| Formula | Symmetry | Theory | Theoretical energy gap [eV] |
|---|---|---|---|
| rhombohedral NO2 | R3m | HSE06 | 2.31 |